At the r2SCAN+rVV10//PBE0-D3(BJ) level, the gas-phase reaction Nb2Br10 → 2 NbBr5 (remark: not checked against measurements) shows a dissociation enthalpy at 298 K of 50.0 kJ/mol.
According to DFT (r2SCAN), hydrogen interstitial (H_i) in a-InGaZnO4 quenched at a rate of 270 K/ps (+1 charge state, OH with O bonded to Zn×2 (2.04/2.06 Å) and In (2.24 Å), d(H···O) = 2.09 Å to the next O) (remark: a learned potential made the glass; this method's wavenumbers just missed their lab check) has a harmonic O-H stretch wavenumber of 3555 cm-1, a O-H bond length of 0.975 Å and a Bader charge of H of 0.59 e.
According to r2SCAN on HSE06 geometries, a Si interstitial (Si_i) in Si (charge -1, spin 1/2, about C2v symmetry, nucleus: Si with 4 Si at 2.35 to 2.37 Å, 2.95 Å from the atom with the most spin, mean of 4 alike) (remark: probably depends on the cell's size; sensitive to the k-mesh; the isotropic part lacks core polarization) has an isotropic ²⁹Si hyperfine coupling a of -91.9 MHz and an axial ²⁹Si hyperfine coupling b (A∥ = a + 2b) of -2.27 MHz.
At the RPBE ΔSCF on r2SCAN+rVV10 geometries level, a surface Co atom (bonded to 9 Co, and to Cl and Mo of the adsorbate; 0.3 Å above the adsorbate-free surface's top heavy atom) beside the adsorbed product of the step MoO2Cl* → MoO2* + Cl* (earlier: MoO2Cl2 dissociates at its bond to Cl) on clean Co(0001) (coverage = 1.19/nm2) (remark: its lab check passed, but had no case like this; its calibration, in a metal, may not carry over; the product may have lower forms; about the mean of a spin-split line) shows a core-level Co 2p3/2 binding energy (from the Fermi level, calibrated to one measured line) of 778.10 eV.
At the optB88-vdW//rev-vdW-DF2 level, dissociation of adsorbed SiCl3F into adsorbed SiCl2F and an adsorbed Cl atom on Ni-terminated δ-Ni2Si(100) (axes b < a < c) (remark: the same calculation in rev-vdW-DF2 missed its lab check) shows an activation barrier from the adsorbed reactant of 0.39 eV and an energy of the transition state relative to the gas-phase reactant of -0.54 eV.
According to r2SCAN+rVV10, the reaction Si-N + HF → Si-F + H-N of one molecule with one Si-N bond in amorphous Si2N2O network (bond selected as typical, Si–N distance 1.75 Å, first shell of 4 N for the attacked Si and 3 Si for the leaving N, Si–N–Si angles involving the bond 109°, 121°) (remark: barely checked against measurements; a learned potential made the glass; probably about 0.2 eV too low, to judge by coupled cluster on molecules; the attacked bond doesn't fully break) has a transition-state energy (relative to the free gas and the empty glass) of 1.49 eV and an activation barrier (from the molecule's lowest state beside the bond) of 1.94 eV.
At the transition-state theory on optB88-vdW//r2SCAN+rVV10 level, the reaction Si(nBu)(OH)3 → C4H11O3Si* + H* (by O-H scission; Si(nBu)(OH)3 = butyltrihydroxysilane) on amorphous HfO2 with 6.7 OH per nm² (1.19 nm² cell, gas at 10 Pa) (remark: r2SCAN+rVV10 missed its lab check on sticking probabilities; one patch of a glass that a learned potential made; other bonds change too) shows a log10 of the rate constant of the reaction from the adsorbed state in s⁻¹ (250 °C) of 10.8.
At the RPBE on r2SCAN+rVV10 geometries level, a shorted capacitor of polar (Pca21) Hf0.5Zr0.5O2 (001) between Mo(110) electrodes (8 cation planes thick, ordered alloy, bcc Mo strained to fit the film, abrupt single-domain model, polarization counted from cubic fluorite, with 1 O added for each outermost cation at its top interface, polarized toward the top interface) (remark: not checked against measurements) shows an out-of-plane electric field in the film (negative if it opposes the polarization) of 0.0 MV/cm.
At the PBEsol on rescaled r2SCAN geometries level, an isolated [110] wire in vacuum, 0.61 nm in diameter, of cubic NZr [Fm-3m] (Zr4N4 per period, 8 atoms in total) shows a largest atomic magnetic moment of 0.33 μB, a lowest atomic magnetic moment (negative if opposed to the largest) of -0.33 μB and a net sum of the atomic magnetic moments (per 8-atom cell) of 0.00 μB.
According to r2SCAN+rVV10, Ti-doped antipolar orthorhombic Pbca Hf0.5Zr0.5O2 with 37.5% of the cation sites occupied by Ti (zero stress, one Ti12Hf10Zr10O64 special quasirandom structure (SQS)) (remark: not checked against measurements) has a shortest edge of the pseudocubic cell of 4.885 Å, a middle edge of the pseudocubic cell of 4.968 Å and a longest edge of the pseudocubic cell of 5.137 Å.
According to ωB97M-V/SMD//B3LYP-D4 with no outer waters, the triply charged cation [Bi(NH3)2(H2O)6]³⁺ in water (dodecahedral, S = 0) has a HOMO energy of -10.660 eV, a LUMO energy (may be a diffuse state) of 0.398 eV, a continuum solvation energy of -1781.7 kJ/mol and a dipole moment (about the center of mass) of 6.00 D.
According to PBEsol ΔSCF on r2SCAN+rVV10 geometries, a Cl atom (in a molecule with no bond to the surface; bonded to 3 F) of intact adsorbed ClF3 on OH-terminated amorphous SiO2 (4.1 OH nm⁻²) (coverage = 0.69/nm2) (remark: its lab check passed, but had no case like this; one small patch, and a learned potential made the glass; the surface is metastable, as it has a lower form; less sure, as electrons probably drifted into a level that the hole pulls down; a charge-transfer final state, so the main line may lie higher) has a core-level Cl 2p3/2 binding energy (from the vacuum level of the adsorbate-free surface, calibrated to one measured line) of 210.88 eV.